DFT results

Formula & Symmetry & System & Method & Remark & Result \\
\hline
gas-phase abstraction Rh(Me-amd)(CO)2 + H → Rh(CH3NC(CH3)NCH2)(CO)2 + H2 & - & Me-amd: N,N'-dimethylacetamidinate & transition-state theory with Eckart tunneling on ωB97M-V//ωB97X-D3(BJ) & not checked against measurements & decadic logarithm of the fraction of reactive collisions in the infinite-pressure limit at 100 °C -4.2; decadic logarithm of the fraction of reactive collisions in the infinite-pressure limit at 200 °C -3.9; decadic logarithm of the fraction of reactive collisions in the infinite-pressure limit at 300 °C -3.6; decadic logarithm of the fraction of reactive collisions in the infinite-pressure limit at 400 °C -3.4 \\
monoclinic HfO2 & P21/c & F on O's site next to a vacancy of O, charge 0, spin 1/2, on the O site with 4 Hf at a mean 2.20 Å and the O site with 3 Hf at a mean 2.08 Å, about C1 symmetry, nucleus: Hf with 5 O at 2.09 to 2.22 Å and 1 F at 2.21 Å, with the most spin & DD-PBE0 on HSE06 geometries & - & site spin magnetisation (Voronoi-cell integration) 0.340 electrons \\
SiHCl(a) → SiCl(a) + H(a) on the Mo(321) facet & - & - & harmonic transition-state theory on rev-vdW-DF2 & this method missed its lab check on barriers & decadic logarithm of the forward rate coefficient in s⁻¹ at 200 °C 12.9; decadic logarithm of the forward rate coefficient in s⁻¹ at 300 °C 13.0; decadic logarithm of the forward rate coefficient in s⁻¹ at 400 °C 13.0; common logarithm of the rate constant of the back reaction in s⁻¹ per site, at 300 °C and unit coverages 8.3 \\
the aqueous cleavage of the In-O bond of In(OH)2(H2O)-OSi(OH)3 (a cluster model of a silicate of In) by OH⁻ & - & 3 further explicit waters, etchant at 1 mol/L, hydrolysis & LC-ωPBE-D3(BJ)/SMD//B3LYP-D4 & this method missed its lab check; includes the metal's uptake of water; the metal may hold too few waters; forms with a further bridge, which can be much lower, were left out & free energy of the pre-reaction complex with respect to the isolated reactants at 25 °C -49.0 kJ mol⁻¹; transition-state Gibbs energy with respect to the separated reactants (In–O scission, 25 °C) -28.7 kJ mol⁻¹; Gibbs free energy of the product complex relative to the separated reactants at 25 °C -34.5 kJ mol⁻¹ \\
dissociative electron capture by gaseous BaI2 to give BaI + I⁻ & - & - & r²SCAN-D4//ωB97X-D3(BJ) & not checked against measurements & thermochemical onset at 0 K 0.83 eV \\
polar orthorhombic (Pca21) Hf0.5Zr0.5O2 with Sc on 3.12% of the cation sites and Ta on 3.12% of the cation sites & - & stress-free, one quasi-random Hf15Zr15ScTaO64 cell & r²SCAN+rVV10 & - & density (ρ) 8.232 g/cc; effective infrared-active mode frequency 309 1/cm \\
SiI2/Cu(111) & - & - & rev-vdW-DF2 & this method missed its lab check on binding energies; some starts fell apart, so it may be short-lived & G_ads (harmonic), 10 Pa, 200 °C -0.94 eV; G_ads (harmonic), 10 Pa, 300 °C -0.67 eV; G_ads (harmonic), 10 Pa, 400 °C -0.41 eV \\
ScF3 (100) facet at its site of sixfold coordination & - & reaction Sc* + 3 F* + 2 HI(g) → Sc vacancy + ScFI2(g) + 2 HF(g) at a top Sc atom (originally bonded to 6 F), periodic surface cell, 1.62 nm² in area & rev-vdW-DF2//r²SCAN+rVV10 & r2SCAN+rVV10 missed its lab check on which materials etch; includes a rearrangement of the surface; the vacancy's form may be peculiar to r2SCAN+rVV10 & total reaction energy per atom removed 4.87 eV \\
non-crystalline In–Ga–Zn oxide with [In]:[Ga]:[Zn] = 3:2:1 & - & O atom (bonded to 1 In, 1 Ga and 2 Zn at 2.04 to 2.24 Å), sample 2, generated by quenching, no defect introduced & HSE06 on r²SCAN geometries & such values missed their lab check; a learned potential made the glass & ¹⁷O quadrupolar coupling constant C_Q -1.18 MHz \\
(101) surface of α-cristobalite SiO2 with 4.9 Q³ silanols/nm² & - & band of the O-H stretch of OH bonded to two Hf (one mode per cell) at the reacting site after the step Hf-O-H* + HfCl4 → Hf-O-HfCl3* + HCl (earlier: HfCl4 binds at O-H and loses Cl as HCl, then H2O replaces the grafted group's Cl with OH, releasing HCl (three times)), computational cell 1.6 nm² in area & GGA-PBEsol & such values missed their lab check in r2SCAN+rVV10; the product may have lower forms & harm. freq. 3687 1/cm \\
tetragonal (P42/nmc) Hf0.5Zr0.5O2 with Gd on 6.25% of the cation sites and compensating vacancies on 1.56% of the O sites & - & clamped to the polar phase's (111) plane at -3% biaxial strain, in its own lowest orientation, one quasi-random Hf15Zr15Gd2O63 cell & GGA-PBEsol & the same calculation in r2SCAN+rVV10 missed its lab check; the tetragonal cell is distorted, and is tetragonal only on average & energy difference from the polar Pca2_1 film, E − E_film(Pca2_1) -40.3 meV per formula unit \\
a free-standing (100) film of 3 cation layers cut from rutile (P42/mnm) TiO2 & - & bare & r²SCAN on r²SCAN+rVV10 geometries & not checked against measurements & surface energy σ (mean of both faces) 1.03 J m-2; unsigned vacuum potential jump ΔV_vac between opposite faces 0.00 eV \\